crystal & symmetry & system & functional & remark & result \\
\hline
ScTaMn4 & P-6m2 & +0.8% biaxial strain in the (0001) plane & PET-OMat-S (machine-learned potential) & - & strain-induced change in total energy 1.322 meV per atom; mean in-plane stress σ$_∥$ (positive = tensile) 1.921 GPa \\
W$_2$SSe$_3$ & P3m1 & under biaxial strain of +1.5% in the (0001) plane, other dimensions fixed & PBE+D3(BJ) & - & strain-induced change in total energy 6.460 meV per atom; mean in-plane stress σ$_∥$ (positive = tensile) 3.583 GPa \\
In$_4$AlGa$_3$N$_7$P & Pm & under biaxial strain of +1.5% in the (001) plane & DFT (PBE) & - & strain-induced change in total energy 4.289 meV per atom; mean in-plane stress σ$_∥$ (positive = tensile) 3.192 GPa \\
InGa$_4$Sb$_5$ & R3m & ε_[0001] = -1.5%, uniaxial & PET-OMat-S (machine-learned potential) & - & strain-induced change in total energy 1.736 meV per atom; stress along the uniaxial loading direction (positive for tension) -1.178 GPa \\
ZrNbN$_2$ & P4/mmm & under biaxial strain of +1.2% in the (001) plane & DFT (r2SCAN) & doubtful & strain-induced change in total energy 6.342 meV per atom \\
HfZr3O8 & I-42m & +2% uniaxial strain along [110] & DFT (PBEsol) & - & strain-induced change in total energy 3.060 meV per atom; stress along the uniaxial loading direction (positive for tension) 4.519 GPa \\
HfPtSi & F-43m & under biaxial strain of +2% in the (110) plane, other dimensions fixed & PET-MAD-S 1.6 (machine-learned potential) & - & strain-induced change in total energy 17.46 meV per atom; mean in-plane stress σ$_∥$ (positive = tensile) 7.143 GPa \\
InGa$_2$AlP$_4$ & Pm & ε_[001] = -2%, uniaxial & GFN1-xTB (tight binding) & - & strain-induced change in total energy 2.767 meV per atom; stress along the uniaxial loading direction (positive for tension) -1.954 GPa \\
Mg$_2$SnGeO$_6$ & R3 & shear strain of +2.25% between the [0001] and [11-20] directions & RPBE+D3 & doubtful: it includes the strain energy of another functional's geometry & strain-induced change in total energy 1.218 meV per atom \\
CaTiMoO6 & P312 & +2% uniaxial strain along [0001], other dimensions held & DFT (r2SCAN) & - & strain-induced change in total energy 1.418 meV per atom; stress along the uniaxial loading direction (positive for tension) 2.260 GPa \\
Ti$_3$Zn & Pmm2 & under biaxial strain of -0.75% in the (001) plane & PET-OMat-S (machine-learned potential) & - & strain-induced change in total energy 0.885 meV per atom; mean in-plane stress σ$_∥$ (positive = tensile) -1.130 GPa \\
WSiC2 & P63mc & -2% biaxial strain in the (11-20) plane & PET-OMat-S (machine-learned potential) & - & strain-induced change in total energy 12.18 meV per atom; mean in-plane stress σ$_∥$ (positive = tensile) -8.525 GPa \\